Computed values

| formula | space group | system | method | remark | result |
|---|---|---|---|---|---|
| Cd3Tl2Sb3 | P-1 | Al substituting for Cd (3-fold site), 1 in 12 | TM | doubtful: it includes the strain energy of another functional's geometry | substitution energy 0.42 eV |
| SrAgCu | P-6m2 | (11-20) surface, 6.7 Å film | r²SCAN | doubtful | density of states within about 0.2 eV of the Fermi level 0.348 states/eV per atom |
| Cd2Au2InSn | P-4m2 | - | r²SCAN | - | density of states within about 0.4 eV of the Fermi level 0.341 states/eV per atom |
| GaCuMg₄ | C2/c, #15 | Mgᵢ⁰ defect, relative to the pure elements, supercell of 24 atoms | HSE | doubtful: it includes the strain energy of another functional's geometry | defect formation energy 1.08 eV |
| MgSr₈Ba₂ | P4/mmm, #123 | V_Ba⁰ defect, relative to the pure elements, supercell of 33 atoms | HSE | doubtful: it includes the strain energy of another functional's geometry | defect formation energy 1.04 eV |
| (100) MgCaSb surface | I4/mmm, #139 | 4.4 Å thick | MS-PBEl | - | ionization energy 3.45 eV |
| HfNbTi2O8 | Pmm2 | - | SCAN | - | density of states within about 0.4 eV of the Fermi level 0.434 states/eV per atom |
| (100) AlGa₄N₃P₂ surface | C2, #5 | 7.7 Å thick | GGA-PBEsol | doubtful: the cells may differ in a second way, such as a distortion that only some of them made, so their differences needn't come from the stated change | electron affinity 4.76 eV |